DFT results

We ran vdW-DF-cx on Sb substituting for Si (next to 6 Ni and 2 Si) in PtNi3Si4 [P21/m] (1 in 16) (remark: doubtful: it includes the strain energy of another functional's geometry) and found that its substitution energy is 1.61 eV. We ran DFT-r2SCAN on Fe(Cr) in Zr2CrZn [P4/mmm, tetragonal] (substituted fraction x = 1/8) and found that its substitution energy is -2.81 eV. When Cd substituting for Ga (site 2 of 2) in Ga4Al3Sb7 [R3] (1 in 8) is calculated with SevenNet-l3i5+D3(BJ) (machine-learned potential), the substitution energy is 0.15 eV. We ran DFT-r2SCAN on N(C) (site 4 of 4) in GeSi3C3Sn [C2, monoclinic] (substituted fraction x = 1/12) and found that its substitution energy is -0.01 eV. When Bi(Te) (site 2 of 2) in ordered CdS0.25Te0.75 [Pmm2, orthorhombic] (substituted fraction x = 1/12) is calculated with DFT-r2SCAN (remark: doubtful), the substitution energy is 2.14 eV. When S(O) (site 1 of 4) in lead tetraborate (PbB4O7) [Pmn2_1, orthorhombic] (substituted fraction x = 1/28) is calculated with DFT-HSE06, the substitution energy is 4.55 eV. When Al(Hg) (site 1 of 3) in Hg5O4Br2 [Ibam, orthorhombic] (substituted fraction x = 1/20) is calculated with DFT-r2SCAN (remark: doubtful: two programs disagree under PBEsol), the substitution energy is -5.58 eV. When Pb substituting for Sr in tetragonal SrTiO3 [I4/mcm] (1 in 8) is calculated with vdW-DF (remark: doubtful: it includes the strain energy of another functional's geometry), the substitution energy is 4.75 eV.